DFT results

At the r²SCAN level, an O atom (neighbours Ga at 1.80 Å (which has 3 O), Zn at 1.95 Å (5 O), Zn at 1.99 Å (4 O); 2.61 Å from the defect) at an O vacancy holding one H (charge 0; as H on metal; the missing O was bonded to 1 In and 3 Ga; nearest metals Ga at 1.7 Å, In at 2.2 Å, Ga at 2.3 Å, Ga at 2.4 Å and Ga at 3.0 Å) in amorphous InGaZnO_x (In/Ga/Zn molar ratio 1/3/2) (remark: a learned potential made the glass; this form is never the stable one in HSE06) shows a s-orbital spin population in the atom's PAW sphere of 0.001 electrons and a p-projected spin density integrated over the atomic PAW sphere of 0.042 electrons.
At the HSE06 on r²SCAN geometries level, a Zn atom (neighbours O at 1.85, 1.95 and 2.01 Å; nearest metal In at 2.99 Å; 2.25 Å from the defect) at an O vacancy holding one H (charge 0; as H on metal; the missing O was bonded to 1 In, 1 Ga and 1 Zn; nearest metals In at 1.7 Å, Zn at 2.2 Å, Zn at 3.2 Å, In at 3.4 Å and Ga at 3.4 Å) in InGaZnO₄ (amorphous, low density, 4.75 g/cm³) (remark: a learned potential made the glass; this form is never the stable one in HSE06) shows a s-orbital spin population in the atom's PAW sphere of 0.002 electrons, a p-projected spin density integrated over the atomic PAW sphere of 0.004 electrons and a l = 2 spin population in the atom's PAW augmentation sphere of 0.004 electrons.
At the r²SCAN level, an O atom (neighbours Ga at 1.87 Å (which has 4 O), Ga at 1.93 Å (3 O), Zn at 1.96 Å (4 O), In at 2.64 Å (5 O); 2.91 Å from the defect) at an O vacancy (charge +1; the missing O was bonded to 1 In and 2 Ga; nearest metals Ga at 1.8 Å, Ga at 2.3 Å, In at 3.3 Å, In at 3.3 Å and Ga at 3.5 Å) in amorphous InGaZnO_x (In/Ga/Zn molar ratio 1/2/1) (remark: a learned potential made the glass; this form is never the stable one in HSE06) shows a s-orbital spin population in the atom's PAW sphere of 0.009 electrons and a p-projected spin density integrated over the atomic PAW sphere of 0.051 electrons.
At the LAK on r²SCAN geometries level, a Ga atom (neighbours O at 1.82, 1.85, 1.87 and 1.87 Å; nearest metal Ga at 3.02 Å; 4.5 Å from the defect) at an O vacancy holding one H (charge 0; as H on metal; the missing O was bonded to 2 Ga and 1 Zn; nearest metals Ga at 1.8 Å, Zn at 2.0 Å, Ga at 2.2 Å, Ga at 2.6 Å and Ga at 2.8 Å) in amorphous Ga-Zn-O with Ga:Zn = 5:1 (remark: a learned potential made the glass; this form is never the stable one in HSE06) shows a s-orbital spin population in the atom's PAW sphere of 0.004 electrons, a p-projected spin density integrated over the atomic PAW sphere of 0.003 electrons and a l = 2 spin population in the atom's PAW augmentation sphere of 0.001 electrons.